Computed values

Within PBEsol, N substituting for O in Zr5Pb3O [P63/mcm] (1 in 4) is found to have a ΔE$_{sub}$ of 1.35 eV.